First-principles data

HSE06 hybrid DFT gives the point defect Ti(Ga) in alpha-gallium mononitride (q = +1) (remark: from a small supercell, whose images affect the defect strongly) a d_Ti–N (4 nearest N) of 1.92 Å and a spring constant along the Ti–N axis for each of the 4 nearest N atoms of 12.1 eV/Å².